formula & space group & case & theory & longest center-to-vertex distance in the Re coordination polyhedron [Å] & ε$_{zz}$ (z normal to the (010) plane) [%] \\
\hline
Mo3ReS8 & Imm2 & -1.5% biaxial strain in the (010) plane & PBE+D3(BJ) & 2.399 & 0.667 \\